Simulation summary

Within HSE06-D3(BJ)//r2SCAN+rVV10 with a ωB97M-V cluster correction, the etch step (*O)SiF3 + FNO(g) → *ONO + SiF4(g) (FNO breaking the last Si-O back bond; once the site has reacted with 2 HF) on a-SiO$_2$ with 4.1 F atoms/nm² (Si site with initial Si-F bond lengths of 1.56, 1.57 and 1.57 Å and Si-O of 1.60 Å, cleavage of the 1.60 Å bond, 1.45 nm² surface cell) (remark: r2SCAN+rVV10 missed its lab check on barriers; a lower path may exist; one patch of a glass that a learned potential made; one site of one small amorphous model; the surface is metastable, as it has a lower form) is found to have an activation energy E$_a$ with respect to the adsorbed reactant state of 0.67 eV, a saddle-point energy relative to the separated-reactant asymptote of 0.33 eV and a reverse activation energy relative to the adsorbed products of 0.13 eV.

A Si atom (bonded to 4 O at 1.61 to 1.66 Å; bonded to the added O; 0.9 Å into the amorphous SiO2 from the interface) at interstitial O (charge -2; 0.3 Å into the amorphous SiO2 from the interface) in a stack of a-HfO$_2$/a-SiO$_2$ stack was studied in PBEsol ΔSCF on HSE06 geometries (remark: atoms' shifts narrowly missed their lab check; one small model of the interface; includes a wider rearrangement of the stack; atoms move off their sites; the frozen core made Si's shifts 12% too large in test molecules), where its ΔE$_B$(Si 2p) referenced to the average line position inside the a-SiO$_2$ layer without the defect equals -0.40 eV, its initial-state part of ΔE$_B$(Si 2p) w.r.t. the mean E$_B$ of interior sites in amorphous SiO$_2$ with the defect absent equals -0.12 eV and its screening contribution to the Si 2p binding-energy shift with respect to the average inside the a-SiO$_2$ without the defect equals -0.28 eV.

Within LAK with a full core hole on r2SCAN geometries, an O atom (neighbours Zn at 1.94 Å (which has 4 O), Ga at 1.99 Å (4 O), In at 2.10 Å (4 O), Zn at 2.11 Å (5 O); 2.41 Å from the defect) at an O vacancy (charge +2; the missing O was bonded to 1 In, 1 Ga and 1 Zn; nearest metals Zn at 2.5 Å, In at 2.8 Å, Ga at 2.9 Å, Ga at 3.2 Å and Zn at 3.3 Å) in amorphous mixed oxide of indium, gallium and zinc in the atomic proportions 1:2:1 (convolved with a 1 eV broadening function, energies calibrated on the observed peak of ZnO) (remark: such values missed their lab check; a learned potential made the glass) is found to have an oxygen K-edge photoabsorption onset (defined by σ reaching 0.25 Mb) of 532.10 eV, an O K-edge XAS centroid (528–548 eV) of 538.68 eV, an O K-edge XAS peak position (1st of 2 peaks) of 534.9 eV and an energy of the 2nd of 2 peaks in the O K-edge XANES of 542.5 eV.

A Pt atom occupying a Ga lattice site in AsGa (global-minimum configuration found for each charge state) was studied in DD-r2SCAN (remark: the spin is unsure), where its relaxation volume in charge state 0 equals 0.1 Å3, its biaxial strain coefficient of the formation energy, (001) plane, tensile strain positive, charge state q = 0 equals -1 meV/% and its strain derivative of the defect formation energy under uniaxial tension along [110], charge state 0 equals 0 meV/%.

Within r²SCAN, an In atom (bonded to 6 O; 3.76 Å from the defect) (the lower in shift of 2 such) at an O vacancy holding two H (charge 0; as two H on metals; the missing O was bonded to 4 In; nearest metals In at 2.1 Å, In at 2.2 Å, In at 2.4 Å, In at 2.6 Å and In at 3.8 Å) in amorphous mixed oxide of indium, gallium and zinc in the atomic proportions 3:1:1 (remark: not checked against measurements; a learned potential made the glass; the structure isn't a minimum in HSE06; with the core hole its sign may differ) is found to have an initial-state In 1s core-level shift (CLS) from the mean In binding energy in the defect-free film of -0.14 eV and a defect-induced initial-state shift in the In 1s binding energy of the same atom of -0.12 eV.

Within BEEF-vdW on rev-vdW-DF2 geometries, an ordered monolayer of the phosphonic acid C6H7O3P (R-PO(OH)2 → RPO3H* + ½ H2, R = phenyl) on bare CoSi2(111), ending in a Si-Co-Si trilayer (remark: this kind of calculation missed its lab check; at one density or more, a proton has passed between the heads, so the equation gives their average form; at one density or more, includes a rearrangement of the surface) is found to have a packing density with the lower energy per molecule (3.28 vs. 4.1) of 4.10 molecules/nm².

The band of the rock of CH3 bonded to N (mixed with the antisymmetric N-C stretch of CH3 bonded to N; the 3rd highest in wavenumber of 3 such; 7 modes per cell) at the reacting site after the step Hf(NMe2)4 → Hf(NMe2)3* + NMe2* on clean p(2×2)-reconstructed Ge(100) surface with asymmetric dimers (1.3 nm² surface cell) was studied in PBEsol (remark: not checked against measurements; another conformer than in r2SCAN+rVV10; the product may have lower forms; rough, from few k-points), where its total in-plane IR intensity per cell (both components added) equals 34 km/mol.

Within rev-vdW-DF2, the dissociation of adsorbed SiH$_2$I$_2$ into adsorbed SiHI$_2$ and H on Mo/Si-terminated tetragonal MoSi$_2$(110) (remark: it probably has a faster way to split) is found to have a Si–H distance in the transition state, breaking bond of 3.36 Å, a rigid-slab imaginary frequency at the first-order saddle point, given as a positive number of 499 cm^-1, a net charge on the adsorbate at the saddle point (Bader partitioning) of -1.02 e and a zero-point energy correction to the forward activation energy of -0.02 eV.